{"compound": "Fm-3m NiSi2(110) on Fddd InOF(100)", "method": "r2SCAN+rVV10", "shortest nearest-neighbor distance across the interface [Å]": 1.66, "dipole-induced potential shift at the interface [eV]": -0.936}